Calculated properties

[rev-vdW-DF2] AlHCl adsorbed on Al-terminated D023-ZrAl3(110): shortest bond from adsorbate Al to surface Al = 2.65 Å, shortest bond from adsorbate Al to surface Zr = 2.75 Å, shortest bond from adsorbate H to surface Al = 1.76 Å, Al-Cl bond length within the adsorbate = 2.13 Å, Al-H bond length within the adsorbate = 1.78 Å
[rev-vdW-DF2] Al(acac)Cl adsorbed on Al-terminated Ni2Al3(10-11), acac: acetylacetonate: shortest bond from adsorbate Al to surface Al = 2.68 Å, shortest bond from adsorbate C to surface Al = 2.14 Å, shortest bond from adsorbate O to surface Al = 1.87 Å, longest C-C bond length within the adsorbate = 1.52 Å, longest Al-O bond length within the adsorbate = 1.90 Å, longest C-O bond length within the adsorbate = 1.50 Å
[rev-vdW-DF2] Al(N(CH3)2)3 adsorbed on Al-terminated θ-CuAl2(001) precovered with 1.1 iPr-amd per nm², 1.83 nm² cell, iPr-amd: N,N'-diisopropylacetamidinate (remark: the surface itself rearranges): shortest bond from adsorbate Al to surface Al = 2.66 Å, shortest bond from adsorbate N to surface Al = 2.00 Å, longest Al-N bond length within the adsorbate = 1.98 Å, longest C-N bond length within the adsorbate = 1.49 Å
[rev-vdW-DF2] AlH(CH3)/RuAl(100) (Al termination, CH3 precoverage 6.5 nm⁻²), 1.07 nm² of surface per periodic cell: shortest bond from adsorbate Al to surface Al = 2.58 Å, shortest bond from adsorbate Al to surface Ru = 2.58 Å, shortest bond from adsorbate H to surface Al = 1.70 Å, Al-C bond length within the adsorbate = 1.97 Å, C-H bond length within the adsorbate = 1.10 Å, Al-H bond length within the adsorbate = 1.76 Å